DFT results

| Formula | Symmetry | System | Method | Remark | Result |
|---|---|---|---|---|---|
| Hf2 O3 | #12 | +1.5% uniaxial strain along [010], other dimensions held | DFT (PBEsol) | - | density of states within about 0.2 eV of the Fermi energy 0.377 states/eV per atom; strain energy per atom 2.488 meV per atom; uniaxial stress (+ tensile, − compressive) 4.061 GPa |
| PtSn4 | Ccce | +2.25% shear strain between [010] and [001] | DFT (r2SCAN) | - | density of states within about 0.2 eV of the Fermi energy 0.282 states/eV per atom; strain energy per atom 1.066 meV per atom; shear stress τ 0.561 GPa |
| Ag4 Ca2 In3 Mg1 | #115 | - | hybrid DFT (HSE06) | - | density of states within about 0.2 eV of the Fermi energy 0.469 states/eV per atom |
| La4 Sb1 Sc1 Se2 | #10 | on the lattice of La4BiSbSe2 | hybrid DFT (HSE06) | - | density of states within about 0.2 eV of the Fermi energy 0.635 states/eV per atom |
| Co1 Si1 Ti1 | #216 | - | WC | - | density of states within about 0.2 eV of the Fermi energy 1.895 states/eV per atom; average Fermi velocity 1.494 10⁵ m/s |
| Bi1 Te1 | #225 | +1.5% biaxial strain in the (001) plane | OFR2 | - | density of states within about 0.2 eV of the Fermi energy 0.812 states/eV per atom; average Fermi velocity 11.22 10⁵ m/s; strain energy per atom 6.172 meV per atom; mean in-plane normal stress in the tension-positive convention 1.911 GPa |
| Pt4 Ru1 Ta1 | #216 | - | DFT (LDA) | doubtful: the run may have ended in a false, metastable or unconverged electronic or spin state | density of states within about 0.2 eV of the Fermi energy 1.072 states/eV per atom; maximum site-projected spin moment 0.000 μ_B |
| Ag1 Cd2 Sc1 | #225 | - | WC | - | density of states within about 0.2 eV of the Fermi energy 0.436 states/eV per atom; average Fermi velocity 5.713 10⁵ m/s |
| Ba2 Ca1 O6 Ta1 | #12 | +0.5% biaxial strain in the (001) plane | DFT (r2SCAN) | - | density of states within about 0.2 eV of the Fermi energy 0.939 states/eV per atom; strain energy per atom 0.275 meV per atom; mean in-plane normal stress in the tension-positive convention 0.866 GPa |
| Y2Zn2Co | Immm | at 15 GPa | DFT (r2SCAN) | - | density of states within about 0.2 eV of the Fermi energy 0.545 states/eV per atom |
| Cd2Sn2STe3 | P4/mmm | - | DFT (r2SCAN) | - | density of states within about 0.2 eV of the Fermi energy 0.174 states/eV per atom |
| Ag1 Al4 Ca2 Pd3 | #115 | - | DFT (r2SCAN) | - | density of states within about 0.2 eV of the Fermi energy 0.520 states/eV per atom |
| Co2 Ga3 Mn1 | #123 | - | hybrid DFT (HSE06) | - | density of states within about 0.2 eV of the Fermi energy 0.242 states/eV per atom; spin polarization around the Fermi energy -15.87 %; maximum site-projected spin moment 4.244 μ_B |
| Zr2TiS2Se4 | P3m1 | -2% biaxial strain in the (0001) plane | vdW-DF3-opt1 | - | density of states within about 0.2 eV of the Fermi energy 0.191 states/eV per atom |
| Y5C | R-3m | +2.4% uniaxial strain along [1-100] | TASK | - | density of states within about 0.2 eV of the Fermi energy 1.041 states/eV per atom |
| Au1 Sn4 | #88 | - | DFT (r2SCAN) | - | density of states within about 0.2 eV of the Fermi energy 0.478 states/eV per atom |